| Crystal | System | Functional | Remark | ¹⁷O quadrupole coupling constant (C_Q) [MHz] |
|---|---|---|---|---|
| a-InGaZnO4 cooled at a rate of 270 × 10¹² K/s | O atom (bonded to 1 In, 1 Ga and 1 Zn; to 1 In, 1 Ga and 2 Zn without the defect; 3.47 Å from the defect) at an O vacancy holding one H (charge +1; as H on metal; the missing O was bonded to 1 In and 2 Zn; nearest metals Zn at 1.8 Å, In at 2.2 Å, Zn at 2.3 Å, In at 2.8 Å and Ga at 3.1 Å) | LAK on r2SCAN geometries | such values missed their lab check; a learned potential made the glass; includes a lasting rearrangement of the glass | 3.56 |